r²SCAN+rVV10 gives a Hf atom (bonded to 3 N and C, and to 2 O of the surface) of intact adsorbed HfCp(NMe2)3 on β-Ga2O3 (010) surface without adsorbates (surface concentration Γ = 0.73 nm⁻²) (remark: the surface is metastable, as it has a lower form; partly dissociated, with a bond stretched by over 18%; a bond of the surface opens) a shortest bond length Hf-N of 2.20 Å, a longest bond length Hf-N of 2.51 Å, a bond length Hf-C of 2.41 Å, a shortest bond length Hf-O (to the surface) of 2.02 Å, a longest bond length Hf-O (to the surface) of 2.09 Å and a height above the adsorbate-free surface's top heavy atom of 1.6 Å.